{"compound": "freestanding ZrO₂ membrane with (112) faces and 8 cation layers, derived from the tetragonal P42/nmc polymorph", "system": "indexed on a 3.6 × 3.6 × 5.2 Å cell, at -3% biaxial strain, bare", "method": "r2SCAN+rVV10", "remark": "not checked against measurements; it may have no barrier to the lower form; only metastable; the k-mesh can miss a band edge", "χ (bulk CBM, two-surface average) [eV]": 2.55}
{"compound": "isolated slab with 8 metal-atom layers built from bulk P21/c HfO₂ in the (-101) orientation", "system": "with 1 HF taken up on each face per 35 Å² cell", "method": "r2SCAN+rVV10", "remark": "not checked against measurements; sensitive to the arrangement of H; the k-mesh can miss a band edge", "χ (bulk CBM, two-surface average) [eV]": 3.12}
{"compound": "a free-standing (101) film of 5 cation layers cut from tetragonal (P42/nmc) Hf0.5Zr0.5O2", "system": "indexed on a 3.6 × 3.6 × 5.2 Å cell, Hf and Zr in alternate planes, with 1 NH3 taken up on each face per 45 Å² cell", "method": "r2SCAN+rVV10", "remark": "not checked against measurements; it may have no barrier to the lower form; sensitive to the arrangement of H; only metastable; the k-mesh can miss a band edge", "electron affinity χ referenced to the bulk CBM on the side with the higher vacuum level [eV]": 1.48, "electron affinity measured from the bulk EC to the lower of the two surface vacuum levels [eV]": 1.28}